crystal	case	theory	remark	result
α-quartz SiO2(10-10) with 7.6 vicinal silanols per nm²	band of the Si-O stretch of OH bonded to Si (mixed with the motion of the slab's own bonds; the higher in wavenumber of 2 such; 5 modes per cell), 1.3 nm² cell	r2SCAN+rVV10	not checked against measurements	IR intensity per cell from the dynamic dipole normal to the surface 420 km/mol
the reaction NH3* + I* → NH2* + HI* on Si-terminated IrSi(011) (axes b < a < c)	-	optB88-vdW//rev-vdW-DF2	the same calculation in rev-vdW-DF2 missed its lab check	activation energy relative to the separately adsorbed reactants 1.48 eV
(Al + F)-doped rutile TiO$_{2}$ (8-f.u. cell, 1 Ti replaced with Al, 1 O replaced with F)	most energetically favorable configuration examined, (101) film epitaxially constrained to the MoO$_{2}$ lattice, symmetry P1, ideal rutile parent-cell axes	PBEsol on r2SCAN+rVV10 geometries	not checked against measurements; for one orientation of the dopants	mean Born dynamical charge of oxygen in the a direction -2.46 e; mean Born charge of oxygen in the b direction -2.62 e; mean oxygen Born dynamical charge along c -3.30 e; mean Born dynamical charge of fluorine in the a direction -1.37 e; mean Born charge of fluorine in the b direction -1.47 e; mean fluorine Born dynamical charge along c -1.75 e
gallium-doped Hf$_{0.5}$Zr$_{0.5}$O$_{2}$ in the polar Pca2_1 phase, Ga on 12.5% of cation sites with compensating V_O on 3.12% of O sites	zero stress, one Hf$_{14}$Zr$_{14}$Ga$_{4}$O$_{62}$ special quasirandom structure (SQS)	HSE06 on r2SCAN+rVV10 geometries	not checked against measurements	theoretical electronic band gap (counting any defect levels) 5.42 eV